Computed values

formula & case & method & remark & result \\
\hline
Si(100)-(2×1) with one Si–OH and one Si–H on every dimer (same-side OH ordering along the row) & reaction O-H* + O-GaMe2* → (O)2GaMe* + CH4 (later ligand exchange; following O-H* + GaMe3 → O-GaMe2* + CH4; the grafted Ga is bonded to one O and one OH of the surface), lateral cell size 1.18 nm² & HSE06-D3(BJ)//r²SCAN+rVV10 with a CCSD(T) cluster correction & r2SCAN+rVV10 missed its lab check on barriers & activation barrier 1.28 eV; reverse barrier (from the adsorbed products) 1.61 eV \\
a-InGaZnO4 surface with an areal OH density of 6.9 × 10¹⁴ cm⁻² & reaction OH* + MeOH → OMe* + H2O (surface group's replacement), lateral cell size 1.16 nm² & r²SCAN+rVV10 & not checked against measurements; one patch of a glass that a learned potential made; the barrier may be largely the molecule's release from another site & activation barrier (from the adsorbed state) 0.64 eV; transition-state energy (relative to the separated reactants) -0.41 eV; reverse barrier (from the adsorbed products) 0.40 eV; overall barrier (largest rise from any state to a later one, desorption included) 1.08 eV \\
fluorinated monoclinic ZrO2(-111), with 18.0 F per nm² & ligand transfer F* + SiCl4 → Cl* + SiFCl3, which hands Cl to a top Zr atom (originally bonded to 5 F and 3 O; already with 1 Cl in place of as many F), 1.33 nm² cell & RPBE//r²SCAN+rVV10 & r2SCAN+rVV10 missed its lab check on barriers; a higher saddle may lie on the way; the starting surface has a lower form; the surface is metastable, as it has a lower form & activation barrier (from the adsorbed state) 2.18 eV; transition-state energy (relative to the separated reactants) 2.52 eV; reverse barrier (from the adsorbed products) 0.78 eV \\
low-cristobalite SiO2(101) carrying 4.9 single (Q³) SiOH groups per 100 Å² & reaction O-AlBr2* + NH3 → O-AlBr(NH2)* + HBr (co-reactant's ligand exchange; following O-H* + AlBr3 → O-AlBr2* + HBr; the grafted Al is bonded to one O and one OH of the surface), lateral cell size 1.63 nm² & HSE06-D3(BJ)//r²SCAN+rVV10 with a CCSD(T) cluster correction & r2SCAN+rVV10 missed its lab check on barriers; a lower path may exist; the saddle covers only part of the step; the saddle may be that of another motion & activation barrier (from the adsorbed state) 2.17 eV; transition-state energy (relative to the separated reactants) 0.99 eV \\
β-Si3N4(0001) facet functionalized with F at 6.0/nm² and NH at 6.0/nm² & ligand transfer F* + GeCl4 → Cl* + GeFCl3, which hands Cl to a top Si atom (originally bonded to 3 N and 1 F), A = 1.50 nm² per surface cell & ωB97M-V//r²SCAN+rVV10 & r2SCAN+rVV10 missed its lab check on barriers & activation barrier (from the adsorbed state) 2.58 eV; transition-state energy (relative to the separated reactants) 2.14 eV; reverse barrier (from the adsorbed products) 1.96 eV; overall barrier (largest rise from any state to a later one, desorption included) 2.58 eV \\
F/Ge(100)-(2×1) with F-Ge-Ge-F dimers & etch step (*Ge)2(*GeF)GeF + H2O(g) + H2O(g) → (*Ge)2(*GeF)Ge(OH) + HF(g) + H2O(g) (H2O replacing F, with a second H2O as the proton's relay), 1.28 nm² slab model & HSE06-D3(BJ)//r²SCAN+rVV10 with a ωB97M-V cluster correction & r2SCAN+rVV10 missed its lab check on barriers & activation barrier (from the adsorbed state) 0.44 eV; transition-state energy (relative to the separated reactants) -0.92 eV; reverse barrier (from the adsorbed products) 0.20 eV; overall barrier (largest rise from any state to a later one, desorption included) 1.52 eV \\
fluorinated bixbyite In2O3(111), F areal density 3.4 × 10¹⁴ cm⁻² & ligand transfer F* + HCl → Cl* + HF, which hands Cl to a top In atom (originally bonded to 3 O and 3 F), A = 1.78 nm² per surface cell & ωB97M-V//r²SCAN+rVV10 & r2SCAN+rVV10 missed its lab check on barriers; a barrierless path may exist; the reagent may bind far more strongly at the surface's O & activation barrier (from the adsorbed state) 0.40 eV; overall barrier (largest rise from any state to a later one, desorption included) 1.00 eV \\
hydroxylated hexagonal La2O3(0001) surface with 10.0 OH/nm² & reaction O-H* + Zr(NEtMe)4 → O-Zr(NEtMe)3* + HNEtMe (first ligand exchange), lateral cell area of 1.20 nm² & rev-vdW-DF2//r²SCAN+rVV10 & r2SCAN+rVV10 missed its lab check on barriers; crowded by its periodic images & activation barrier (from the adsorbed state) 0.19 eV; transition-state energy (relative to the separated reactants) -1.34 eV; reverse barrier (from the adsorbed products) 0.41 eV \\
clean (11-20)-oriented AlN surface & reaction Ga(C2H5)3(g) → Ga(C2H5)2* + C2H5* (dissociative adsorption; Ga(C2H5)2 goes to the N atom and C2H5 to the Al atom) at two bonded surface atoms (bare Al and bare N), lateral cell size 1.07 nm² & r²SCAN+rVV10 & this method missed its lab check on barriers; a lower path may exist & activation barrier (from the adsorbed state) 0.50 eV; transition-state energy (relative to the separated reactants) -2.28 eV; reverse barrier 0.06 eV \\
clean (111) facet of Cu2O & etch step HCl(g) → Cl (on 1 Cu) + H (on 1 O), with the surface's Cu-Cu formed, and Cu-Cu parted (HCl splitting its H-Cl bond, starting over Cu and O), 1.24 nm² slab model & r²SCAN+rVV10 & not checked against measurements; no saddle was found; the surface is metastable, as it has a lower form & activation barrier (from the start of the path) 0.00 eV \\
clean (110) facet of GaAs & etch step ClF3(g) → ClF (on 1 As) + 2 F (each on 1 Ga) (ClF3 breaking its Cl-F bond), 1.35 nm² slab model & r²SCAN+rVV10 & not checked against measurements; no saddle was found & activation barrier (from the start of the path) 0.00 eV \\
aminated monoclinic HfO2(001), with 3.8 bridging NH2 and 3.8 bridging OH per nm² & reaction N-H* + AlMe3 → N-AlMe2* + CH4 (first ligand exchange), lateral cell size 1.06 nm² & r²SCAN+rVV10 & this method missed its lab check on barriers & activation barrier (from the adsorbed state) 1.05 eV; transition-state energy (relative to the separated reactants) -0.59 eV; reverse barrier (from the adsorbed products) 1.84 eV \\
glassy La2Si2O7 & reaction Si-O + HF → Si-F + H-O of one molecule with one Si-O bond, for one representative 1.66 Å Si–O bond, attacked Si coordinated by 4 O, leaving O by 2 Si, Si–O–Si angle 118° & r²SCAN+rVV10 & barely checked against measurements; a learned potential made the glass; other bonds change too; probably about 0.2 eV too low, to judge by coupled cluster on molecules; the search is unsure in glasses with a metal; the highest of 2 saddles; includes the molecule's move from another atom, where it may react more easily; the attacked bond doesn't fully break & activation barrier (from the molecule's lowest state beside the bond) 0.53 eV \\
CaF2(111) & ligand transfer F* + AlCl(CH3)2 → CH3* + AlFCl(CH3), which hands CH3 to a top Ca atom (originally bonded to 7 F), 1.52 nm² cell & RPBE//r²SCAN+rVV10 & r2SCAN+rVV10 missed its lab check on barriers; a lower path may exist; no saddle was found; the barrier may be largely the molecule's release from another site & activation barrier (from the adsorbed state) 1.92 eV \\
bare wurtzite ZnO(10-10) & reaction ZrCp(NMe2)3 → Zr(C5H5)(NMe2)2* + NMe2* (dissociative adsorption), 1.34 nm² cell & RPBE//r²SCAN+rVV10 & r2SCAN+rVV10 missed its lab check on barriers; a higher saddle may lie on the way; a lower path may exist; crowded by its periodic images; the saddle covers only a later part of the step & activation barrier (from the adsorbed state) 0.98 eV; transition-state energy (relative to the separated reactants) 0.97 eV \\
amorphous SiO2 with one OH group to six Si (modelled as Si36O75H6) & reaction Si-OH + CH3OH → Si-OCH3 + H2O of one molecule with one Si-OH bond, at the bond with the lowest transition state found & PBE0-D3(BJ) on r²SCAN+rVV10 geometries & barely checked against measurements; the glass is a bond-switching model; probably about 0.2 eV too low, to judge by coupled cluster on molecules & activation barrier (from the molecule's lowest state beside the bond) 0.93 eV \\
α-Al2O3(0001), hydroxylated, 15.3 bridging OH groups/nm² & reaction O-H* + Fe(iPr-amd)2 → O-Fe(iPr-amd)* + HiPr-amd (first ligand exchange; iPr-amd = N,N'-diisopropylacetamidinato), lateral cell area of 1.37 nm² & ωB97M-V//r²SCAN+rVV10 & r2SCAN+rVV10 missed its lab check on barriers; crowded by its periodic images & activation barrier (from the adsorbed state) 0.44 eV; transition-state energy (relative to the separated reactants) -1.18 eV; reverse barrier (from the adsorbed products) 0.50 eV \\
θ-TaN(0001), with a full layer of NH in the places of the next N & reaction N-H* + InMe3 → N-InMe2* + CH4 (first ligand exchange), 0.89 nm² cell & r²SCAN+rVV10 & this method missed its lab check on barriers; a structure isn't fully relaxed; its electronic state is in doubt & activation barrier (from the adsorbed state) 0.90 eV; transition-state energy (relative to the separated reactants) 0.08 eV; reverse barrier (from the adsorbed products) 1.60 eV; overall barrier (largest rise from any state to a later one, desorption included) 0.90 eV \\
clean InP(110) & reaction Te(C2H5)2(g) → TeC2H5* + C2H5* (dissociative adsorption; TeC2H5 goes to the In atom and C2H5 to the P atom) at two bonded surface atoms (bare In and bare P), 1.47 nm² cell & rev-vdW-DF2//r²SCAN+rVV10 & r2SCAN+rVV10 missed its lab check on barriers & activation barrier (from the adsorbed state) 1.79 eV; transition-state energy (relative to the separated reactants) 0.42 eV; reverse barrier 2.08 eV \\
AlSb(110) surface without adsorbates & reaction H2S(g) → SH* + H* (dissociative adsorption; SH goes to the Al atom and H to the Sb atom) at two bonded surface atoms (bare Al and bare Sb), lateral cell area of 1.61 nm² & ωB97M-V//r²SCAN+rVV10 & r2SCAN+rVV10 missed its lab check on barriers & activation barrier (from the adsorbed state) 1.12 eV; transition-state energy (relative to the separated reactants) 0.19 eV; reverse barrier 0.99 eV \\
amorphous HfSiO4 & reaction Si-O + NH3 → Si-NH2 + H-O of one molecule with one Si-O bond, at one 1.62 Å bond picked as typical, with the attacked Si bonded to 4 O, and the leaving O to 2 Si at an angle of 133° to the bond & PBE0-D3(BJ) on r²SCAN+rVV10 geometries & barely checked against measurements; a learned potential made the glass; other bonds change too; probably about 0.2 eV too low, to judge by coupled cluster on molecules; the search is unsure in glasses with a metal; includes the molecule's move from another atom, where it may react more easily; a higher saddle may lie on the way; the search may have missed a lower form & activation barrier (from the molecule's lowest state beside the bond) 1.45 eV \\
ScF3(100) at its sixfold site & ligand transfer F* + HCl → Cl* + HF, which hands Cl to a top Sc atom (originally bonded to 6 F), 1.62 nm² cell & rev-vdW-DF2//r²SCAN+rVV10 & r2SCAN+rVV10 missed its lab check on barriers; a barrierless path may exist; a higher saddle may lie on the way; a lower path may exist & activation barrier (from the adsorbed state) 0.04 eV; transition-state energy (relative to the separated reactants) -0.20 eV; reverse barrier (from the adsorbed products) 0.71 eV \\
a-Ta2O5 with 4.7 surface OH sites per nm² & etch step HF(g) → F (on 1 Ta) + H (on 1 OH) (HF splitting its H-F bond, starting over Ta and O), 1.27 nm² slab model & rev-vdW-DF2//r²SCAN+rVV10 & not checked against measurements; one patch of a glass that a learned potential made; the surface is metastable, as it has a lower form & activation barrier (from the adsorbed state) 0.57 eV; transition-state energy (relative to the separated reactants) -0.44 eV; reverse barrier 0.17 eV \\
LaF3(0001) & ligand transfer F* + HCOOH → HCOO* + HF, which hands HCOO to a top La atom (originally bonded to 9 F), 1.33 nm² cell & HSE06-D3(BJ)//r²SCAN+rVV10 & r2SCAN+rVV10 missed its lab check on barriers; a lower path may exist; the saddle may be that of another motion & activation barrier (from the adsorbed state) 0.50 eV; transition-state energy (relative to the separated reactants) -0.45 eV; reverse barrier (from the adsorbed products) 0.44 eV; overall barrier (largest rise from any state to a later one, desorption included) 0.91 eV \\
Si0.5Ge0.5(100)-(2×1) slab whose dimer atoms each carry one H & reaction Si-H* + MgCp2 → Si-Mg(C5H5)* + CpH (ligand exchange on a hydrogen-ended surface), lateral cell area of 1.22 nm² & HSE06-D3(BJ)//r²SCAN+rVV10 & not checked against measurements; one random arrangement of the alloy & activation barrier (from the adsorbed state) 1.23 eV; transition-state energy (relative to the separated reactants) 0.62 eV; reverse barrier (from the adsorbed products) 0.62 eV; overall barrier (largest rise from any state to a later one, desorption included) 1.23 eV \\
clean NiAl(110) slab & etch step CH3Cl(g) → CH3 (on 1 Al) + Cl (on 1 Al and 2 Ni) (CH3Cl breaking its C-Cl bond), A = 0.92 nm² per surface cell & rev-vdW-DF2//r²SCAN+rVV10 & not checked against measurements & activation barrier (from the adsorbed state) 0.81 eV; transition-state energy (relative to the separated reactants) 0.49 eV; reverse barrier 1.51 eV; overall barrier (largest rise from any state to a later one) 0.81 eV \\
Ge(001) 2×1 surface without co-adsorbates & reaction I* + H* → HI(g) (recombinative desorption) at facing atoms of two dimer rows (Ge-I and Sn-H), lateral cell area of 2.56 nm² & HSE06-D3(BJ)//r²SCAN+rVV10 & r2SCAN+rVV10 missed its lab check on barriers; no saddle was found & activation barrier 1.64 eV \\
glassy GeSe & reaction Ge-Se + H2O → Ge-OH + H-Se of one molecule with one Ge-Se bond, for cleavage of one representative 2.37 Å bond between the attacked Ge, bound to 2 Se and 2 Ge, and the leaving Se, bridging 2 Ge at 107° & r²SCAN+rVV10 & barely checked against measurements; a learned potential made the glass; other bonds change too; probably about 0.2 eV too low, to judge by coupled cluster on molecules; the highest of 2 saddles; includes the molecule's move from another atom, where it may react more easily & activation barrier (from the molecule's lowest state beside the bond) 0.98 eV \\
MgCl2(10-14) & ligand transfer Cl* + CF3COOH → CF3COO* + HCl, which hands CF3COO to a top Mg atom (originally bonded to 5 Cl), 1.56 nm² cell & RPBE//r²SCAN+rVV10 & r2SCAN+rVV10 missed its lab check on barriers; a lower path may exist & activation barrier (from the adsorbed state) 0.81 eV; transition-state energy (relative to the separated reactants) 0.37 eV; reverse barrier (from the adsorbed products) 0.16 eV; overall barrier (largest rise from any state to a later one, desorption included) 0.81 eV \\
5-fold site on the GaF3(01-12) surface & ligand transfer F* + AlCl(CH3)2 → Cl* + AlF(CH3)2, which hands Cl to a top Ga atom (originally bonded to 5 F; already with 1 Cl in place of as many F), A = 2.01 nm² per surface cell & HSE06-D3(BJ)//r²SCAN+rVV10 & r2SCAN+rVV10 missed its lab check on barriers; a higher saddle may lie on the way; no saddle was found; other bonds change too; the ligand ends on another atom & activation barrier (from the start of the path) 1.67 eV \\
(110) face of GaP, otherwise bare & reaction AsH2* + H* → AsH* + H2(g) (elimination from an adsorbed fragment; the group's H leaves with the other site's H) at two bonded surface atoms (Ga-AsH2 and P-H), lateral cell size 1.25 nm² & rev-vdW-DF2//r²SCAN+rVV10 & not checked against measurements; a lower path may exist & activation barrier 1.66 eV; reverse barrier (from the adsorbed products) 1.12 eV \\
bare TiO2(101) in the anatase structure & reaction MeOH → OMe* + H* (dissociative adsorption), lateral cell size 1.16 nm² & rev-vdW-DF2//r²SCAN+rVV10 & r2SCAN+rVV10 missed its lab check on barriers & activation barrier (from the adsorbed state) 0.57 eV; transition-state energy (relative to the separated reactants) -0.47 eV; reverse barrier 0.33 eV \\